tetragonal Cu4Pd5 in I4/mmm (under biaxial strain of +1% in the (100) plane) was studied in r²SCAN, where its volume equals 13.6 Å³/atom.
cubic NiCa2O4 in Fd-3m (at the lattice parameters of Sr2NiO4) was studied in HSE06, where its largest spin moment on one atom equals 2.044 μB.
tetragonal CSe2 in P42/mnm (P = 1 GPa) was studied in rVV10 (remark: doubtful), where its hole mass (harmonic mean over directions) equals 0.678 m_e.
hexagonal AlCrMo4N2 in P-6m2 was studied in r2SCAN-L, where its density of states within about 0.2 eV of the Fermi level equals 0.961 states/eV per atom.